Calculated properties

formula, symmetry, theory, cell volume per atom [A^3/atom]
NaScTi2O6, R3, PBE0, 11.1